Simulation summary

LaSc2AlN4 [R3m] by DFT (PBEsol) → lowest zone-centre optic mode frequency (negative when imaginary) 45.90 cm^-1
ScCoNi2B2 [Cccm, #66] by vdW-DF-cx → N(E) within ~0.4 eV of EF 0.458 states/eV per atom
Ca3BN3 [P4/mmm] by DFT (PBEsol) (remark: without LO-TO splitting) → ω_max(Γ) 1695 cm^-1
Sc2InS [R3m, #160] by mBEEF → atomic volume 21.1 Å^3/atom
Ag2HgSiS2Se2 [Fmm2, #42] by PET-MAD-S 1.6+D3(BJ) (machine-learned potential) → atomic volume 23.7 Å^3/atom
Ti2CuAl3 [Cmmm, #65] by HISS → computed band-gap energy 0.00 eV
SnCSi6 [Cm, #8] by PET-OMAD-S (machine-learned potential) → arithmetic mean of the Voigt and Reuss shear moduli 47.87 GPa, E_VRH 122.0 GPa, maximum phonon frequency at Γ (simulation cell) 700.0 cm^-1, Poisson's ratio (Voigt–Reuss–Hill average) 0.274, Vickers hardness predicted by an empirical model 7.228 GPa, vL (polycrystal) 6.772 km s⁻¹
ZnCdAt4 [P2221], +3.6% shear strain between [010] and [001] by DFT (PBEsol) → energy relative to the unstrained structure 1.517 meV per atom, shearing stress 0.341 GPa